MgCO3 in P321, no. 150 (uniaxial strain ε = -2% along [0001]) was studied in MS0, where its computed smallest valence-to-conduction band gap at the same k-point equals 5.960 eV. Ca2ZrSnN4 in P2/m, no. 10 (at 4 GPa) was studied in rSCAN, where its computed smallest valence-to-conduction band gap at the same k-point equals 1.577 eV. KRhSe2 in R3m, no. 160 was studied in SCAN, where its computed smallest valence-to-conduction band gap at the same k-point equals 1.308 eV. Within DFT-HSE06, Ga4PAs2Sb in Pmm2, no. 25 (constrained to the Al4PAs2Sb lattice) is found to have a computed smallest valence-to-conduction band gap at the same k-point of 0.976 eV. SrSnHgO2Br2 in Cm, no. 8 (constrained to the SrSnHgO2Cl2 lattice) was studied in HSE12s, where its computed smallest valence-to-conduction band gap at the same k-point equals 3.221 eV. Within DFT-r2SCAN, Cu2ZnBr4 in P-42m, no. 111 is found to have a computed smallest valence-to-conduction band gap at the same k-point of 1.528 eV. Experiment gives CuAlS2 (chalcopyrite, I-42d) a band gap of 3.5 eV. CuAlS2 in P-4m2 was studied in M11, where its computed smallest valence-to-conduction band gap at the same k-point equals 7.922 eV. Within HSE06+D3(BJ), ordered InTe0.5Se0.5 in R3m, no. 160 is found to have a computed smallest valence-to-conduction band gap at the same k-point of 0.791 eV. Within DFT-HSE06, Pb3HgSe2Te2 in R3m, no. 160 is found to have a computed smallest valence-to-conduction band gap at the same k-point of 1.289 eV. ScAl5N6 in P-4m2 (+1.6% biaxial strain in the (110) plane) was studied in DD-RSH-CAM, where its computed smallest valence-to-conduction band gap at the same k-point equals 4.641 eV. Within RS-DDH, GaAl2BP4 in Pmm2, no. 25 (at 3 GPa) is found to have a computed smallest valence-to-conduction band gap at the same k-point of 1.522 eV. Within evGW0@r2SCAN, PbHg4Se4Te in I-4m2, no. 119 (constrained to the CdHg4Se4Te lattice) is found to have a computed smallest valence-to-conduction band gap at the same k-point of 0.411 eV. Within DFT-HSE06, Hg3ZnSeTe3 in Pmm2, no. 25 (+0.8% (001) biaxial strain) is found to have a computed smallest valence-to-conduction band gap at the same k-point of 0.312 eV. Within r2SCAN+rVV10, IrPS in P213, no. 198 (uniaxial strain ε = +1.2% along [001]) is found to have a computed smallest valence-to-conduction band gap at the same k-point of 2.611 eV. When unstrained InN (P63mc) is measured, the band gap is 0.7 eV (300 K, direct). Within DFT-HSE06, InN (-4.5% (10-10) biaxial strain, out-of-plane dimension fixed) is found to have a computed smallest valence-to-conduction band gap at the same k-point of 0.985 eV. Ga3NP2 in I-4m2, no. 119 (uniaxial strain ε = -2% along [001]) was studied in revPBE0, where its computed smallest valence-to-conduction band gap at the same k-point equals 1.940 eV.